DFT results

SrMgIn4 in Immm was studied in r²SCAN, where its absorption of a small sphere in water (400 to 700 nm) equals 10 μm²/μm³ and its absorption of a small sphere in water (700 to 1350 nm) equals 3.6 μm²/μm³.
Within r²SCAN, C1 N1 Sn2 V4 in P-3m1, trigonal is found to have an elastic constant (C11) of 243 GPa, an elastic constant (C12) of 109 GPa, an elastic constant (C13) of 82.0 GPa, an elastic constant (C33) of 255 GPa, an elastic constant (C44) of 67.7 GPa and an elastic constant (C14) of -2.1 GPa.
CrTa2O5N in P1 was studied in r2SCAN+U, where its bulk modulus equals 234 GPa.
Within r²SCAN, Ba1 Cr1 H6 Rb1 in F-43m, cubic is found to have a largest spin moment within a sphere of 2.12 μB.
Al1 Co1 Fe6 in Cmmm, orthorhombic was studied in r²SCAN, where its states at the Fermi level per eV per atom of its element (Fe 3d) equals 0.37, its states at the Fermi level per eV per atom of its element (Co 3d) equals 0.12 and its states at the Fermi level per eV per atom of its element (Al 3p) equals 0.23.
Within r2SCAN+rVV10 shifted to the HSE06 gap, C22H26O4 in P-1, triclinic is found to have a refractive index at 589 nm (at 49° from a) of 1.58, a refractive index at 589 nm (at 17° from c) of 1.70 and a refractive index at 589 nm (at 34° from b) of 2.24.
Within r²SCAN, Ga1 I1 Ni1 O6 in P-31c, trigonal is found to have an electron mass (in the ab plane) of 0.39 m_e and an electron mass (along c) of 0.45 m_e.
Ca2 Pd5 Sc1 Zn2 in P4/mbm, tetragonal was studied in r²SCAN, where its states at the Fermi level per eV per atom of its element (Ca 3d) equals 0.32, its states at the Fermi level per eV per atom of its element (Sc 3d) equals 0.65, its states at the Fermi level per eV per atom of its element (Pd 4d) equals 0.14 and its states at the Fermi level per eV per atom of its element (Zn 3d) equals 0.006.
Cs2 Cu2 Pa1 S4 in C2/m, monoclinic was studied in r2SCAN+rVV10 shifted to the HSE06 gap, where its refractive index at long wavelengths equals 2.62, its electronic permittivity equals 6.84, its refractive index at 589 nm equals 1.93, its birefringence at long wavelengths equals 0.635, its birefringence at 589 nm equals 1.268 and its onset of direct absorption at 1 per μm equals 1.63 eV.
As1 Au2 Sb1 in R-3m, rhombohedral was studied in r²SCAN, where its wavelength (dip in reflectance) equals 490 nm and its reflectance (dip in reflectance) equals 72 %.
Within r²SCAN, O6 Sb1 Ti1 Yb1 in P312, trigonal is found to have a mean electron effective mass of 18.00 m_e.
Ga1 In3 La8 in Cmc2_1, orthorhombic was studied in r²SCAN, where its formation energy equals -0.5 eV/atom.
Within r²SCAN, F15 Se16 Y16 in Pm, monoclinic is found to have a nearest neighbours (Y–F) of 2.23 Å and a nearest neighbours (Y–Se) of 2.81 Å.
Within r2SCAN+rVV10, C15H11ClN4 in P-1, triclinic is found to have a calculated band gap of 2.2 eV.
CrMnFe2N in P4/mmm was studied in r²SCAN, where its quadrupole coupling size (N) equals 0.955 MHz and its highest NQR line (N) equals 0.716 MHz.
Fr1 La1 Nb2 O7 in P4/mmm, tetragonal was studied in r²SCAN, where its energy above hull equals 10 meV/atom, its density equals 6.25 g/cm³ and its formation energy with spin-orbit coupling equals -3.083 eV/atom.
Rh2PdPt3 in P4/mmm was studied in r²SCAN, where its nearest neighbours (Rh–Pt) equals 2.73 Å and its nearest neighbours (Pd–Pd) equals 2.74 Å.
Within r2SCAN+rVV10, rock-salt mercury telluride in Fm-3m, cubic is found to have an absorption of a small sphere in water (400 to 700 nm) of 8.1 μm²/μm³ and an absorption of a small sphere in water (700 to 1350 nm) of 8.9 μm²/μm³.
Within r²SCAN, As1 C1 Cr3 in Cmcm, orthorhombic is found to have a states at the Fermi level of 0.31 per eV per atom.
Al2 Pd8 Zn1 in Immm, orthorhombic was studied in r²SCAN, where its calculated band gap equals 0.0 eV.
Rh6Ga5Si in Immm was studied in r²SCAN, where its permittivity at 633 nm (ε1) equals 3.8 and its permittivity at 633 nm (ε2) equals 14.
Within r2SCAN with spin–orbit coupling, Ti4WCo3 in P4/mmm is found to have an orbital moments (spins along c, W) of 0.003 μB and an orbital moments (spins along [110], W) of 0.013 μB.
Ge1 Na4 P4 Yb2 in Cc, monoclinic was studied in r²SCAN, where its states at the Fermi level per eV per atom of its element (Yb 5d) equals 0.019, its states at the Fermi level per eV per atom of its element (Yb 4f) equals 2.07, its states at the Fermi level per eV per atom of its element (Ge 4s) equals 0.015, its states at the Fermi level per eV per atom of its element (Ge 4p) equals 0.008 and its states at the Fermi level per eV per atom of its element (P 3p) equals 0.024.
Within r²SCAN, Si1 Sn1 Y1 in Cmcm, orthorhombic is found to have a resistivity times mean free path along worst axis of 30.5 ×10⁻¹⁶ Ω m².